First-principles data

At the DFT-r2SCAN level, SrPt₆B₄ (#164) shows an unscreened intraband plasma energy of 4.26 eV, a smallest eigenvalue of the unscreened plasma frequency tensor of 4.07 eV, a lowest bulk plasmon energy of 15.82 eV, a −Re(ε)/Im(ε) at a wavelength of 633 nm of 0.14, a solar absorptivity of the opaque material of 48 % and a luminous transmittance of a 10 nm thick film of 35 %.